First-principles data

We ran PBEsol+DMFT on a S atom occupying a Se lattice site (S<sub>Se</sub>) (site 1 of 3) in Cr<sub>7</sub>Se<sub>8</sub> (No. 12) (substituted fraction x = 1/16) and found that its largest long-lived d-shell local moment in the paramagnetic state is 3.621 Bohr magnetons and its largest instantaneous d-shell moment m<sub>inst</sub> is 3.816 Bohr magnetons. When WC-type MoN (P-6m2) is calculated with PBEsol+DMFT, the largest long-lived d-shell local moment in the paramagnetic state is 0.092 Bohr magnetons and the largest instantaneous d-shell moment m<sub>inst</sub> is 1.697 Bohr magnetons. We ran PBEsol+DMFT on Ni<sub>4</sub>Sn<sub>6</sub>Y (No. 121) and found that its largest long-lived d-shell local moment in the paramagnetic state is 0.048 Bohr magnetons, its largest instantaneous d-shell moment m<sub>inst</sub> is 0.940 Bohr magnetons and its quasiparticle mass enhancement is 1.125. We ran PBEsol+DMFT on a Co atom occupying a Ni lattice site (Co<sub>Ni</sub>) (site 5 of 5) in Ni<sub>12</sub>PtSb<sub>3</sub> (No. 123) (8.33% Co-doped) and found that its largest long-lived d-shell local moment in the paramagnetic state is 0.430 Bohr magnetons and its largest instantaneous d-shell moment m<sub>inst</sub> is 1.465 Bohr magnetons. When CoFeNi<sub>3</sub> (No. 107) is calculated with PBEsol+DMFT, the largest long-lived d-shell local moment in the paramagnetic state is 2.150 Bohr magnetons and the largest instantaneous d-shell moment m<sub>inst</sub> is 2.575 Bohr magnetons. When a Fe atom occupying a Pd lattice site (Fe<sub>Pd</sub>) in AgPd<sub>2</sub>Zn (No. 225) (substituted fraction x = 1/16) is calculated with PBEsol+DMFT, the largest long-lived d-shell local moment in the paramagnetic state is 2.672 Bohr magnetons and the largest instantaneous d-shell moment m<sub>inst</sub> is 2.774 Bohr magnetons. When B2 TiRu (Pm-3m) is calculated with PBEsol+DMFT, the largest long-lived d-shell local moment in the paramagnetic state is 0.059 Bohr magnetons and the largest instantaneous d-shell moment m<sub>inst</sub> is 1.555 Bohr magnetons. We ran PBEsol+DMFT on a neutral Cu vacancy defect (Vac<sub>Cu</sub>) in Co<sub>4</sub>CuNb (No. 216) (supercell of 24 atoms) and found that its largest long-lived d-shell local moment in the paramagnetic state is 0.455 Bohr magnetons and its largest instantaneous d-shell moment m<sub>inst</sub> is 1.762 Bohr magnetons.